Computed values

hydroxylated Al₂O₃(0001) of the α phase, with 15.3 bridging OH groups per nm², reaction O-H* + GeMe4 → O-GeMe3* + CH4 (first ligand exchange), 1.37 nm² supercell by r2SCAN+rVV10 (remark: charges from the smooth valence density) -> Bader charge of the reacting H atom at the transition state 0.65 e, Bader charge of the reacting Ge atom at the transition state 1.71 e, Bader charge of the reacting C atom at the transition state -0.35 e
gas-phase conversion of MoO(NH₂)₃Cl to MoO(NH₂)₄ via protonolysis by NH₃ with release of HCl by collision-limit rate theory on ωB97M-V//ωB97X-D3(BJ) (remark: this method missed its lab check on rates; no saddle was found, and the real rate may be far lower) -> log10 of an upper bound on the reaction probability per collision (100 °C, high-pressure limit) -14.4, log10 of an upper bound on the reaction probability per collision (200 °C, high-pressure limit) -11.4, log10 of an upper bound on the reaction probability per collision (300 °C, high-pressure limit) -9.4, log10 of an upper bound on the reaction probability per collision (400 °C, high-pressure limit) -8.0
the aqueous cleavage of the Y-O bond of Y(OH)F(H2O)-OY(OH)2(H2O) (a cluster model of Y2O3) by acid hydrolysis with H3O⁺, 3 further explicit waters, etchant at 1 mol/L, hydrolysis by ωB97M-V/C-PCM//B3LYP-D4 (remark: this method missed its lab check; the change with temperature is unreliable; the metal has fewer neighbors than in many solids, so may react far more easily than its film; the metal may hold too few waters; ωB97M-V's barriers on metals are below measured ones; forms with a further bridge, which can be much lower, were left out) -> log10 of the Eyring rate per bond in s⁻¹ (80 °C, 1 mol/L of etchant) 2.9, log10 of the Eyring rate per bond in s⁻¹ (160 °C, 1 mol/L of etchant) 4.5
Cl-doped (101̄3)[12̄10] symmetric tilt grain boundary in hcp Ru, solute in place of Ru, solute density per area 1.5 nm⁻² by LAK + Landauer transport (remark: the same calculation in r2SCAN missed its lab check on pure metals' clean boundaries; may not be converged) -> specific resistance added to the clean boundary's 0.099 fΩ m², specific resistance 0.418 fΩ m², mean electron reflection probability 42.6 %, Landauer conductance per area 1.019 ×10¹⁵ S/m²
SiMe2(NMe2)2 adsorbed on α-cristobalite SiO2(101) with 4.9 F per nm², intact molecule, surface coverage 0.61 nm^-2 by r2SCAN+rVV10 (remark: not checked against measurements) -> adsorption energy (negative if bound) -0.59 eV
amorphous Ga2O3, O atom (bonded to 3 Ga; 3.36 Å from the defect) at interstitial H (charge -1; as a hydroxyl; nearest metals Ga at 2.4 Å, Ga at 2.6 Å, Ga at 3.0 Å, Ga at 3.4 Å and Ga at 3.4 Å) by r2SCAN (remark: not checked against measurements; a learned potential made the glass; metals trap two of the electrons; includes a lasting rearrangement of the glass; without the cell's charged background, about 0.2 eV higher per unit of positive charge; with the core hole its sign may differ) -> initial-state O 1s binding-energy shift (relative to its element's mean in the defect-free film) -0.08 eV, initial-state O 1s binding-energy shift (relative to the same atom without the defect) 0.14 eV
bare MgO(100) modified by 2:1 Cl-for-O replacement (2.8/nm²), recoil ejection of Mg from the surface, 0 K, 1.41 nm² cell, Mg kicked outward along the normal, 1 Mg-O and 3 Mg-Cl bonds to the surface, 0.40 Å below the topmost atom by r2SCAN -> length of its Mg-O bond to the surface (before the kick) 2.11 Å, mean length of its Mg-Cl bonds to the surface (before the kick) 2.30 Å, Bader charge of the kicked Mg (before the kick) 1.64 e, mean Bader charge of the Cl bonded to it (before the kick) -0.85 e, mean Bader charge of the O bonded to it (before the kick) -1.68 e
hexagonal La2O3 (P-3m1), Pt on La's site by r2SCAN -> Bader charge of the Pt atom (defect charge +6) 2.01 e, Bader charge of the Pt atom (defect charge +5) 1.91 e, Bader charge of the Pt atom (defect charge +4) 1.74 e, Bader charge of the Pt atom (defect charge +2) 1.73 e, Bader charge of the Pt atom (defect charge +1) 1.49 e, Bader charge of the Pt atom (defect charge -1) 0.74 e
zinc(II) oxide, hydrogen-silver pair (Hᵢ–Ag(Zn)), charge +1, spin 1/2, about Cs symmetry, nucleus: H with 1 O at 0.97 Å and 1 Ag at 2.05 Å, part of the defect, 2.05 Å from the atom with the most spin by PBEsol on HSE06 geometries (remark: sensitive to the k-mesh) -> isotropic ¹H hyperfine coupling a -0.06 MHz, axial ¹H hyperfine coupling b (A∥ = a + 2b) 2.30 MHz, net spin on the atom (in its Voronoi cell) -0.003 electrons
wurtzite AlN alloyed with Ca and Hf at 16.7% and 16.7% of the cation sites, respectively, (0001) film, in-plane biaxial strain +1%, a single quasi-random Al₃₂Ca₈Hf₈N₄₈ configuration, best (lowest) unconstrained path found for reversing P in 48 f.u. by HSE06 on r2SCAN+rVV10 geometries (remark: not checked against measurements) -> switching barrier 42.6 meV per formula unit
cubic yttria (No. 206), bismuth on the yttrium site (Bi(Y)), charge +1, spin 1/2, on the Y site with 6 O at a mean 2.28 Å, about S6 symmetry, nucleus: Y with 6 O at 2.28 to 2.30 Å, 5.31 Å from the atom with the most spin, mean of 6 alike by HSE06 (remark: this charge is never the stable one; the isotropic part lacks core polarization) -> principal ⁸⁹Y hyperfine value (smallest in size) -0.73 MHz, principal ⁸⁹Y hyperfine value (middle in size) -0.78 MHz, principal ⁸⁹Y hyperfine value (largest in size) -0.91 MHz
the reaction CH3C* → CH2C* + H* on Ni/Si-terminated NiSi(010) (axes b < a < c) by RPBE//rev-vdW-DF2 -> activation barrier from the adsorbed reactant 0.74 eV
zircon-type hafnium orthosilicate, silicon-aluminum pair (Si(Hf)–Al(Si)), charge -2, spin 1/2, about C1 symmetry, nucleus: O with 2 Si at 1.65 to 1.77 Å and 1 Hf at 2.25 Å, 1.77 Å from the atom with the most spin by HSE06 -> principal ¹⁷O hyperfine value (smallest in size) -11.3 MHz, principal ¹⁷O hyperfine value (middle in size) -11.5 MHz, principal ¹⁷O hyperfine value (largest in size) -29.0 MHz, core-polarization part of the isotropic ¹⁷O hyperfine coupling 4.21 MHz
Al8SbAs7 (F-43m), Mn on Al's site, an ordered alloy, on the 16e site with 3 As + 1 Sb neighbours at a mean 2.49 Å by DD-RSH-CAM (remark: less sure for a partly filled d or f shell; this method missed its lab check) -> transition level above valence band (0/-1) 0.62 eV, transition level below conduction band (0/-1) 1.17 eV
baddeleyite (zirconium dioxide), platinum on the zirconium site (Pt(Zr)), charge +1, spin 1/2, about C1 symmetry, nucleus: Pt with 6 O at 1.93 to 2.10 Å, part of the defect, 1.93 Å from the atom with the most spin by DD-PBE0 on HSE06 geometries -> net spin on the atom (in its Voronoi cell) 0.294 electrons
surface dissociation step HCHO* + * → CH₂* + O* on Co/Si-terminated CoSi₂(110) by RPBE//rev-vdW-DF2 -> activation barrier from the adsorbed reactant 0.73 eV, energy of the transition state relative to the gas-phase reactant -0.59 eV
H at an interstitial site in amorphous In-Ga-Mg oxide (In:Ga:Mg = 1:1:1 at. ratio), 154-atom model no. 6, EF = E_CBM, chemical potential from ½H₂ by r2SCAN (remark: a learned potential made the glass; not checked against measurements) -> formation energy at the most stable site (charge +1) -0.84 eV, formation energy at the most stable site (charge -1, counting only the hydride at -1) 0.49 eV
reaction Ru(CO)4* → Ru(CO)3* + CO* on Ru/Si-terminated CsCl-type RuSi(110) precovered with 4.1 I per nm², surface cell area 0.97 nm² by RPBE//rev-vdW-DF2 (remark: the saddle has no imaginary mode on a rigid slab; the saddle is mainly another motion than the bond's breaking; the clean surface's value is doubtful) -> energy of the transition state less that on the clean surface, both relative to the gas 1.72 eV
shorted metal-ferroelectric-metal structure of Pca2_1 ZrO₂(001) with Cr(110) as top and bottom electrodes, abrupt single-domain model, 8 cation planes across the film, bcc Cr lattice-matched to the film by strain, cubic fluorite as the polarization reference by r2SCAN+rVV10 (remark: not checked against measurements) -> lower principal strain of the electrode to fit the film (positive if tensile) -4.9 %, higher principal strain of the electrode to fit the film (positive if tensile) -0.3 %
bare Mo(110), band of the symmetric Mo-N stretch of N bonded to two C and two Mo (mixed with the motion of the slab's own bonds; one mode per cell) at the reacting site before the step NMe2* + H* → HNMe2 (earlier: HNMe2 dissociates at a bond to H), 1.1 nm² cell by rev-vdW-DF2 -> mean length of the stretching bonds 2.200 Å
gallium(III) phosphide, oxygen on the phosphorus site (O(P)), charge +1, C3v symmetry, further mode above the host's phonon bands: the highest of 2, largest on a P with 4 Ga as neighbours by r2SCAN -> harmonic wavenumber 406 cm-1
post-reaction complex of the ligand exchange MoH₂Cl₃ + AlH₃ → MoH₃Cl₂ + AlH₂Cl in the gas phase, total electron spin 1/2 by ωB97M-V//ωB97X-D3(BJ) (ωB97X-V for some structures) (remark: not checked against measurements) -> enthalpy at 298 K relative to the separated reactants -200.8 kJ/mol
cubic indium(III) oxide, zinc-zinc pair (Zn(In)–Zn(In)), charge -1, spin 1/2, on the In site with 6 O at a mean 2.18 Å and the In site with 6 O at a mean 2.19 Å, about C1 symmetry, nucleus: In with 6 O at 2.15 to 2.26 Å, 4.06 Å from the atom with the most spin by DD-PBE0 on HSE06 geometries (remark: this charge is never the stable one) -> quadrupole coupling eQVzz/h of ¹¹⁵In -121 MHz, net spin on the atom (in its Voronoi cell) -0.001 electrons
ferroelectric LN, interstitial silver (Agᵢ) by DD-RSH-CAM (remark: a lower state may be missing; a charge may not be stable; the guest may have taken a host atom's site; this method missed its lab check on levels) -> zero phonon line (electron capture at charge +2) 3.94 eV, relaxation energy (electron capture at charge +2) 1.42 eV, mean phonon energy (electron capture at charge +2) 59 meV, lower bound on the Huang Rhys factor (electron capture at charge +2) 23.9, classical barrier to nonradiative capture (electron capture at charge +2) 1.12 eV, emission peak if radiative (electron capture at charge +2) 2.52 eV
silicon, sulfur-platinum pair (S(Si)–Pt(Si)), net charge -1, electron spin 1/2, roughly Cs local symmetry by PBEsol on HSE06 geometries (remark: this charge is never the stable one) -> net spin on all the Pt atoms 0.17 electrons, net spin on all the S atoms 0.02 electrons, net spin on all the Si atoms 0.81 electrons
H interstitial near the Al₂O₃/4H-SiC(0001) interface, 5.1 Å deep on the 4H-SiC side of interface 2, C-face 4H-SiC(0001̄)/Al₂O₃, 1 C + 1 Si bonds at q = +1, 3 Si bonds at q = -1 by r2SCAN (remark: one site in one model; the same calculation in HSE06 missed its lab check) -> effective correlation energy U (charge 0) -0.82 eV
amorphous InZnO_x (In/Zn = 1/1), O atom (bonded to 2 In and 2 Zn; 2.87 Å from the defect) at an O vacancy (charge +2; the missing O was bonded to 2 In and 2 Zn; nearest metals Zn at 2.1 Å, Zn at 2.2 Å, In at 2.3 Å, In at 2.8 Å and In at 3.3 Å) by LAK on r2SCAN geometries (remark: such values missed their lab check; a learned potential made the glass) -> quadrupole coupling C_Q of ¹⁷O 2.26 MHz
aluminum nitride, vacancy-scandium pair (V(N)–Sc(Al)), charge 0, spin 1/2, about Cs symmetry, nucleus: Al with 4 N at 1.87 to 1.90 Å, 5.35 Å from the atom with the most spin, mean of 2 alike by HSE06 (remark: the isotropic part lacks core polarization) -> isotropic ²⁷Al hyperfine coupling a 22.8 MHz, axial ²⁷Al hyperfine coupling b (A∥ = a + 2b) 1.60 MHz
titanium monosilicide (No. 62), hafnium on the titanium site (Hf(Ti)) by r2SCAN -> Bader charge of Hf 1.34 e, magnetic moment of Hf 0 μB, relaxation volume 4.9 Å³, shortest Hf-Si distance 2.61 Å, shortest Hf-Ti distance 3.19 Å
4H-SiC(0001) surface with every top-layer Si capped by one H, after 6.1 H per nm² are exchanged for Br, 0.98 nm² surface cell by r2SCAN+rVV10 (remark: on the hexagonally stacked one of this polytype's two terraces; this method missed its lab check on level shifts) -> shift of the vacuum level from the unmodified surface (against the potential deep in the slab) 0.48 eV
clean rutile SnO₂(110), ordered monolayer of the amine C10H6F17N (R-NH2 → RNH2*, R = 1H,1H,2H,2H-perfluorodecyl), areal density 2.33 nm⁻², 1-molecule supercell by r2SCAN+rVV10 on rev-vdW-DF2 geometries (remark: this kind of calculation missed its lab check; sensitive to the slab's thickness; such changes were mostly too negative) -> change in work function on coating (the step in the vacuum level, with no band bending) -1.46 eV
IGZO (No. 10), vanadium on the gallium site, Ga and Zn ordered in rows, charge 0, spin 1, about Cs symmetry, nucleus: O with 1 Ga at 1.88 Å, 1 V at 1.93 Å and 1 Zn at 2.00 Å, 1.93 Å from the atom with the most spin, mean of 2 alike by r2SCAN on HSE06 geometries -> quadrupole coupling eQVzz/h of ¹⁷O 4.57 MHz, net spin on the atom (in its Voronoi cell) 0.025 electrons